wurtzite cadmium selenide, under uniaxial strain of -0.5% in the [0001] direction; PET-OMat-S+D3(BJ) (machine-learned potential) (remark: without LO-TO splitting); top zone-centre optical mode 187 cm⁻¹
Sn3Se5S, sheet, +3% biaxial strain in its plane; PBEsol; ΔE vs. the undeformed cell 16.26 meV per atom; mean normal membrane stress (tension positive) 2.121 N/m